DFT results

Calculations on a 2D slab of orthorhombic AuHO2 (Pmn2_1) (3 layers) with LDA yield a calculated smallest direct gap of 1.320 eV.